Simulation summary

Ga2AlP2Sb (I-4m2) by PBEsol+D3(BJ) (remark: without LO-TO splitting) → highest-frequency Γ mode without LO–TO splitting 435 cm^-1
CaF2-type nickel disilicide, ε_[110] = +3%, uniaxial by optB88-vdW (remark: without LO-TO splitting) → highest-frequency Γ mode without LO–TO splitting 319 cm^-1
delafossite ScCuO2 (R-3m) by PBEsol+U (remark: without LO-TO splitting) → highest-frequency Γ mode without LO–TO splitting 686 cm^-1
MgCdInBi (Pmmm), ε_[001] = -2.4%, uniaxial by hybrid DFT (HSE06) (remark: without LO-TO splitting) → highest-frequency Γ mode without LO–TO splitting 166 cm^-1
Lu2AuO2 (I4/mmm) by DFT (PBEsol) (remark: without LO-TO splitting) → highest-frequency Γ mode without LO–TO splitting 567 cm^-1
TiMoSi2C4 (P3m1) by hybrid DFT (HSE06) (remark: without LO-TO splitting) → highest-frequency Γ mode without LO–TO splitting 794 cm^-1
Al2S2ClBr (Cm), (010) in-plane biaxial strain of +2.4% by HSE06+D3 (remark: without LO-TO splitting) → highest-frequency Γ mode without LO–TO splitting 575 cm^-1
TiNbSnC (P63mc) by DFT (PBEsol) (remark: without LO-TO splitting) → highest-frequency Γ mode without LO–TO splitting 634 cm^-1